Computed values

Compound; Space group; System; Method; Remark; Result
GaAs; F-43m; Zn interstitial at the Ga-core 30° Shockley partial dislocation, Burgers vector 1/6⟨112⟩, line along ⟨110⟩, glide plane (111), core structure: glide set, with its core atoms paired along the line, one defect per 16.0 Å of line; HSE06 on r2SCAN geometries; not checked against measurements; "most stable charge state (at the core, Fermi level at mid-gap) 2 e; most stable charge state (in the bulk, Fermi level at mid-gap) 2 e; transition level above the bulk valence band (+2/0, in the bulk) 0.78 eV"
MeCHO adsorbed on bare Co(0001); -; coverage 1.19 per nm², intact; rev-vdW-DF2; the same calculation in r2SCAN+rVV10 missed its lab check; adsorption energy (negative if bound) -0.95 eV
In cluster with 6 atoms on Al(111); -; most stable configuration found, no reaction with the surface; r2SCAN+rVV10; "this method missed its lab check; a larger cell may hold a lower, longer shape"; "binding energy per atom against isolated adatoms (positive if bound) 0.27 eV; energy to detach one atom as an isolated adatom 0.44 eV; binding energy per atom against free atoms (positive if bound) 2.68 eV; energy to split into adsorbed clusters of 4 and 2 atoms 0.52 eV; energy to split into adsorbed clusters of 3 and 3 atoms 0.57 eV"
chromium-doped Hf0.5Zr0.5O2, antipolar orthorhombic phase (Pbca), 6.25% of cation sites doped, 1.56% of oxygen sites vacant as compensation; -; cell and ions relaxed to zero stress, single Hf15Zr15Cr2O63 SQS cell; r2SCAN+rVV10; -; "mean Bader charge of Cr 1.88 e; mean Bader charge of Hf 2.73 e; mean Bader charge of Zr 2.68 e; mean Bader charge of O -1.35 e"
Cl⁻ + YClBr dissociation channel of isolated YCl2Br⁻; -; -; ωB97M-V//ωB97X-D3(BJ); not checked against measurements; dissociation energy at 0 K 3.27 eV
adsorbate-free Cu(111) surface; -; ordered monolayer of the alcohol C12H26O (R-OH → RO* + ½ H2, R = dodecyl), surface density 5.21 molecules per nm², 2 in each cell; BEEF-vdW on rev-vdW-DF2 geometries; not checked against measurements; "reaction energy per molecule (from the uncoated surface and the gas, negative if favourable) -0.56 eV; work function of the uncoated surface 4.99 eV"
HfCp2Cl2 adsorbed on bare Ru(0001); -; intact molecule, surface coverage 0.99 nm^-2; vdW-DF2; "the same calculation in r2SCAN+rVV10 missed its lab check; at best metastable, as a reacted form is lower in r2SCAN+rVV10"; adsorption energy (negative if bound) -0.64 eV
the gas-phase dissociative electron attachment e⁻ + TeOF3 → TeOF2⁻ + F; -; -; PBE0-D3(BJ)//ωB97X-D3(BJ); not checked against measurements; thermochemical threshold energy at 0 K -0.22 eV